DFT results

r2SCAN run on (112)-oriented Zr2VMnGe2 surface (P-4m2) finished: vacuum work function = 3.9 eV
r²SCAN+rVV10 run on LiCoGa2 (Fm-3m), (111) surface finished: vacuum work function = 3.5 eV
r²SCAN+rVV10 run on (10-17)-oriented Sb7Te surface (R-3m) finished: vacuum work function = 4.6 eV
r2SCAN run on (010)-oriented Zr2RhPt7 surface (Cmmm) finished: vacuum work function = 4.9 eV
r²SCAN+U run on (211)-oriented Y2Ni2O7 surface (Fd-3m), spin-unpolarized finished: vacuum work function = 5.3 eV
r2SCAN run on (2-1-11)-oriented AgHfTi2S6 surface (P-31m) finished: vacuum work function = 5.0 eV
r2SCAN run on (112)-oriented Mg5Mo6O15 surface (I-4m2) finished: vacuum work function = 4.3 eV
r2SCAN run on orthorhombic Mn2B (Fddd), (111) surface finished: vacuum work function = 4.1 eV
r2SCAN run on (0001)-oriented Ni2In2Ga surface (P-3m1), spin-unpolarized finished: vacuum work function = 4.1 eV
r²SCAN+rVV10 run on (301)-oriented PdRuIr2Te8 surface (P2_1/m) finished: vacuum work function = 5.0 eV
r2SCAN run on (110)-oriented Nb3Ni2Si surface (Imma), spin-unpolarized finished: vacuum work function = 4.4 eV
r2SCAN run on (11-20)-oriented Ti2FeCo3GaGe surface (R3m) finished: vacuum work function = 4.4 eV
r2SCAN run on TiTaOs2 (Fm-3m), (111) surface finished: vacuum work function = 3.8 eV
r2SCAN run on (100)-oriented YPt2Cu7Au3 surface (Imm2) finished: vacuum work function = 4.5 eV
r2SCAN run on (210)-oriented ScMgIr2 surface (Fm-3m) finished: vacuum work function = 3.5 eV
r2SCAN run on (110)-oriented Ta2Nb3Re5 surface (P4/mmm) finished: vacuum work function = 4.7 eV
r2SCAN run on (210)-oriented L21 Co2MnSb surface finished: vacuum work function = 4.1 eV
r2SCAN run on LaNi2Rh3 (P6/mmm), (11-22) surface, no spin finished: vacuum work function = 4.0 eV
r2SCAN run on (100)-oriented LaNiGe3 surface (I4mm), spin-unpolarized finished: vacuum work function = 3.8 eV
r2SCAN run on PrB2C2 (P4/mbm), (112) surface finished: vacuum work function = 2.4 eV
r2SCAN run on (30-31)-oriented Zr3Ni2Si3 surface (P-62m), spin-unpolarized finished: vacuum work function = 3.8 eV
r2SCAN run on (211)-oriented B2 TiRu surface finished: vacuum work function = 3.6 eV
PBEsol run on Pd5Au4Sn (Cmmm), (131) surface finished: vacuum work function = 5.0 eV
r2SCAN run on (10-11)-oriented Sc2Fe3Co surface (R-3m) finished: vacuum work function = 3.1 eV
r²SCAN+rVV10 run on (3-1-24)-oriented Pb13TcS14 surface (R-3) finished: vacuum work function = 3.2 eV
PBEsol run on (221)-oriented LiTiPt2 surface (Fm-3m) finished: vacuum work function = 4.2 eV
r2SCAN run on (01-1)-oriented MnFe4Ga surface (P-1) finished: vacuum work function = 4.2 eV
r2SCAN run on (110)-oriented Ni7Pd surface (Fm-3m) finished: vacuum work function = 4.5 eV
PBEsol run on Mo3Ir (Pm-3n), (111) surface finished: vacuum work function = 4.4 eV
PBEsol run on (100)-oriented rock-salt PaAs surface finished: vacuum work function = 3.3 eV
r²SCAN+rVV10 run on (10-1)-oriented NiIrGe2 surface (P2_1/m), spin-unpolarized finished: vacuum work function = 4.8 eV
PBEsol run on (100)-oriented rock-salt titanium nitride surface (Fm-3m) finished: vacuum work function = 2.9 eV [observed: TiN (Fm-3m): work function 4.7 eV]